{"compound": "BaSr2BiF4", "space_group": "P4/mmm", "system": "(101) surface", "method": "r2SCAN", "work function [eV]": 2.9}
{"compound": "(001)-oriented tetragonal Zr2OsPtSb2 surface", "space_group": "P-4m2, #115", "method": "PBEsol", "work function [eV]": 3.9}